Y(NH<sub>3</sub>)(BH<sub>4</sub>)<sub>3</sub> (space group Cmc2<sub>1</sub>) by r2SCAN+rVV10 => hole density of states mass 3.6 m_e, effective density of valence states at 300 K 1.7e+20 per cm³, distance to the next valence band 0.00 eV
MnMo<sub>2</sub>Se<sub>4</sub>S<sub>2</sub> (space group Cc) by r2SCAN+rVV10 => energy above hull 96 meV/atom, cohesive energy 4.32 eV/atom, density 5.88 g/cm³
HfZrPd<sub>2</sub>Sn<sub>2</sub> (space group Pm) by r2SCAN with spin–orbit coupling => valence split off energy 0.062 eV, valence spin splitting 11 meV, conduction spin splitting 0.00 meV, conduction spin splitting coefficient α 0.08 eV Å
BaAu<sub>2</sub>F<sub>8</sub> (space group I-4) by r2SCAN => electrons per atom (filled shells, Ba 5p) 6.0, band centre from the valence band top (filled shells, Ba 5p) -9.30 eV, electrons per atom (filled shells, Au 5d) 8.6, band centre from the valence band top (filled shells, Au 5d) -2.50 eV, electrons per atom (filled shells, F 2p) 5.6, band centre from the valence band top (filled shells, F 2p) -2.55 eV